clean GaAs(110) surface, Ga atom (bonded to 3 C, and to As of the surface) of intact adsorbed GaEt3, coverage 0.74 per nm²
functional: r2SCAN ΔSCF on r2SCAN+rVV10 geometries
remark: not checked against measurements; at best metastable, as a reacted form is lower
core-level Ga 2p3/2 binding-energy shift (relative to Ga bonded to 3 C in gaseous GaEt3): -1.91 eV
initial-state part of the Ga 2p3/2 shift (relative to Ga bonded to 3 C in gaseous GaEt3): 0.11 eV
final-state (screening) part of the Ga 2p3/2 shift (relative to Ga bonded to 3 C in gaseous GaEt3): -2.02 eV

bare GaN(10-10), surface Ga atom (bonded to 3 N, and to Cl of the adsorbate; level with the adsorbate-free surface's top heavy atom; one of 2 alike) beside intact adsorbed HfCl4, coverage 1.01 per nm²
functional: HSE06 ΔSCF on r2SCAN+rVV10 geometries
remark: its lab check passed, but had no case like this
core-level Ga 2p3/2 binding-energy shift (relative to the substrate's own line): 0.46 eV

pristine (010) facet of β-phase Ga₂O₃, surface Ga atom (bonded to 3 O, and to N of the adsorbate; 0.1 Å below the adsorbate-free surface's top heavy atom) beside the adsorbed product of the step NH3 → NH2* + H* (NH3 dissociates at a bond to H), coverage 0.73 per nm²
functional: r2SCAN ΔSCF on r2SCAN+rVV10 geometries
remark: its lab check passed, but had no case like this; the surface is metastable, as it has a lower form; the product may have lower forms
core-level Ga 2p3/2 binding-energy shift (relative to the substrate's own line): 0.74 eV
initial-state part of the Ga 2p3/2 shift (relative to the substrate's own line): 0.66 eV
final-state (screening) part of the Ga 2p3/2 shift (relative to the substrate's own line): 0.08 eV